Formula	Symmetry	Theory	Result
RbSbTl	#12	r²SCAN+rVV10	Re ε_r at 633 nm wavelength 12; ε″(633 nm) 12
Fe3TaTi2	#123	r2SCAN	ε″ (interband, 3 eV) 24; ε″ (interband, 5 eV) 14